| Formula | System | Functional | Remark | Monolayer thickness (from the uncoated surface's top atom to the molecules', not counting H) [Å] |
|---|---|---|---|---|
| adsorbate-free Cu2O(111) | ordered monolayer of the carboxylic acid C11H5F17O2 (R-COOH → RCOO* + H*, R = 1H,1H,2H,2H-perfluorodecyl, H* on a surface anion), 1.61 molecules per nm², 1 per cell | rev-vdW-DF2 | this kind of calculation missed its lab check; a non-stoichiometric surface may be more stable; protons moved, so the layer isn't quite the equation's product; includes a rearrangement of the surface; the reference surface relaxed to a lower form | 8.4 |
| Cu(111) (clean surface) | ordered monolayer of the carboxylic acid C7H6O2 (R-COOH → RCOO* + ½ H2, R = phenyl), 4.55 molecules per nm², 2 per cell | rev-vdW-DF2 | this kind of calculation missed its lab check | 6.9 |
| bare α-Al2O3(0001) | ordered monolayer of the thiol C10H5F17S (R-SH → RS* + H*, R = 1H,1H,2H,2H-perfluorodecyl, H* on a surface anion), 2.56 molecules per nm², 1 per cell | rev-vdW-DF2 | this kind of calculation missed its lab check | 10.4 |
| bare monoclinic HfO2(-111) substrate | ordered monolayer of the thiol C7H8S (R-SH → RS* + H*, R = benzyl, H* on a surface anion), 4.58 molecules per nm², 2 per cell | rev-vdW-DF2 | this kind of calculation missed its lab check; protons moved, so the layer isn't quite the equation's product | 6.3 |